diffusion of the Cu self-interstitial along the (211) twin boundary in θ-CuAl2; RPBE (remark: not checked against measurements); segregation energy relative to the same defect in bulk CuAl2 (negative = favourable): -0.68 eV
diffusion of the Al vacancy along the metastable form of the coincidence interface of Al-terminated θ-CuAl2(001) with N-terminated WC-type TaN(0001), lattices matched 3:15 by surface cells, in-plane rotation 15°, TaN lattice strained to fit by 0.1% and -3.7%; RPBE (remark: the same calculation in r2SCAN missed its lab check; an idealized interface; the clean interface may be only metastable; a lower structure may exist); segregation energy relative to the same defect in bulk CuAl2 (negative = favourable): -1.34 eV